Computed values

We ran harmonic transition-state theory on rev-vdW-DF2 on CH<sub>2</sub>OH* dissociation into CH<sub>2</sub>* and OH* on Ru(10-15) (remark: this method missed its lab check on barriers) and found that its log10(k<sub>f</sub>/s⁻¹) at 200 °C is 8.4, its log10(k<sub>f</sub>/s⁻¹) at 300 °C is 9.3, its log10(k<sub>f</sub>/s⁻¹) at 400 °C is 9.9 and its log10 of the reverse rate coefficient in s⁻¹ per surface site at 300 °C, for unit coverages of the reacting species is -1.0.